DFT results

compound & symmetry & system & method & remark & result \\
\hline
ZrB$_{2}$ & P6/mmm & nickel diffusing by the vacancy mechanism, substitutional on the Zr site, paired with V_Zr & PBEsol on r2SCAN geometries & the same calculation in r2SCAN missed its lab check; may not be converged with the cell's size; an upper bound; a lower path may be missing & activation energy of diffusion at a fixed vacancy concentration 4.34 eV \\
amorphous InGaZnO$_{4}$ (a-InGaZnO$_{4}$) & - & In atom (with a share of the trapped electrons; neighbours O at 2.13, 2.26, 2.32, 2.33 and 2.60 Å; nearest metal In at 2.93 Å; 2.01 Å from the defect) at an O vacancy holding one H (charge -1; as H on metal; the missing O was bonded to 2 In, 1 Ga and 1 Zn; nearest metals In at 1.6 Å, In at 2.0 Å, Zn at 2.2 Å, Ga at 3.3 Å and Ga at 3.4 Å) & LAK on r2SCAN geometries & such values missed their lab check, which had only other elements; a learned potential made the glass; metals trap two of the electrons, and in HSE06 such forms are almost never as stable as charge +1 & quadrupole coupling constant C_Q of ¹¹⁵In -286 MHz; EFG tensor asymmetry 0.78 \\
gaseous RuClBr3 & - & name: tribromochlororuthenium & ωB97M-V//ωB97X-D3(BJ) & a ground state's spin is unsure & contribution of ruthenium 4d atomic orbitals to the molecular orbital holding the excess electron in the relaxed anion 80 %; contribution of bromine 4p atomic orbitals to the molecular orbital holding the excess electron in the relaxed anion 9 %; contribution of ruthenium 5s atomic orbitals to the molecular orbital holding the excess electron in the relaxed anion 7 %; rms radius of the added electron's orbital at the anion equilibrium geometry 1.4 Å \\
Pt & Fm$\bar{3}$m & free-standing [111] NW (diameter 1.25 nm), 55-atom repeat unit & RPBE on rescaled PBEsol geometries & not checked against measurements & energy ΔE above the bulk crystalline phase (T = 0 K) 0.502 eV atom⁻¹; (E − E$_{bulk}$)/A at 0 K (A the nominal surface area) 1.60 J/m2 \\
slab model of the orthorhombic Pca21 HfO$_{2}$ (001) surface (free-standing, 2 cation layers) & - & bulk P ∥ c, clean slab, +/− faces set by P as cut & HSE06 on r2SCAN+rVV10 geometries & not checked against measurements & E$_{rel}$ of the parent crystal (reference: bulk monoclinic P21/c) 72.4 meV per cation \\
the hcp Ru(0001) / 2.4 O atoms per nm² / CsCl-type NiAl(110) junction & - & listed from the bottom up, matched at 13:7 surface cells, strained by up to 1.1%, close-packed rows parallel & r2SCAN meta-GGA & this method missed its lab check; an idealized interface; the parted faces rebuild; it has moments that may be an artifact; a lower structure may exist & lowest work of separation over all cuts 3.02 J/m2 \\
cubic diamond (C) & - & Cu$_{i}$ center, atoms exchanged with reservoirs of the pure elements & r2SCAN with HSE06 band edges & a lower state may be missing; not checked against measurements & E$_{form}$ (E$_{F}$ at midgap) 17.06 eV; ground-state defect charge for E$_{F}$ − E$_{V}$ = E$_{g}$/2 1 e \\
N on O's site in amorphous In-Ga-Zn oxide (In:Ga:Zn = 5:1:3) & - & at an O site originally bonded to In at 2.07 Å, Zn at 2.15 Å, In at 2.23 Å, In at 2.34 Å, Fermi level at the conduction band minimum, against ½N2 and ½O2 & HSE06 hybrid DFT & a learned potential made the glass; not checked against measurements, and a related check on crystals missed; a single hole may be bound too weakly; one site in one model; may include the glass's own relaxation & energy of formation for charge state 0 4.47 eV \\
HfZrO$_{4}$ & P$\bar{1}$ & Bi$_{Zr}$ center, ordered alloy, at the chemical-potential limit that minimizes the defect formation energy, μ_Bi = -1.56 eV and μ_Zr = -9.04 eV referenced to the elements & r2SCAN with HSE06 band edges & not checked against measurements & formation energy in the +1 charge state with the Fermi level at the valence band maximum -0.40 eV; formation energy in the 0 charge state with the Fermi level at the valence band maximum 1.55 eV; formation energy in the -1 charge state with the Fermi level at the valence band maximum 3.48 eV; E$_{form}$ (E$_{F}$ at midgap) 0.79 eV \\
wurtzite-structure GaN containing 4.17 at.% calcium and 4.17 at.% hafnium relative to total cations & - & fully relaxed, single Ga$_{44}$Ca$_{2}$Hf$_{2}$N$_{48}$ SQS & GGA-PBEsol & the same calculation in r2SCAN+rVV10 missed its lab check & ε$_{∞}$ perpendicular to c 5.98; ε$_{∞}$,∥ 6.19 \\
Ga-doped 4H-SiC (P6₃mc, 1.56% of C sites substituted, 7.6×10²⁰ cm⁻³) & - & dopants: neutral and periodic, site: hexagonal, neighbors: 4 Si, lattice: undoped r2SCAN, site symmetry: 3m, SOC: off & r2SCAN meta-GGA & not checked against measurements; another form is close in energy, and other methods may prefer it & total magnetization per dopant atom 1 μB; local magnetic moment of Ga 0.22 μB; magnetic moment on the atoms neighboring Ga 0.17 μB \\
clean NiSi(010) surface (indexed in Pnma with b as the shortest axis) & - & surface Si atom (bonded to 4 Ni and Si, and to O of the adsorbate; level with the adsorbate-free surface's top heavy atom) beside intact adsorbed MoOCl4, surface coverage 0.89 nm⁻² & RPBE ΔSCF on r2SCAN+rVV10 geometries & its lab check passed, but had no case like this; the thin slab distorts; the surface is metastable, as it has a lower form; at best metastable, as a reacted form is lower & Si 2p3/2 binding energy (referenced to the Fermi level, calibrated to one measured line) 99.85 eV; Si 2p3/2 binding energy shift relative to the substrate peak 0.17 eV \\